DFT results

zinc-blende InAs (F$\bar{4}$3m, no. 216), chromium-on-indium substitution (Cr$_{\mathrm{In}}$), charge state +1, 2 unpaired electrons by r2SCAN → Cr displacement from the ideal lattice site 0.00 angstrom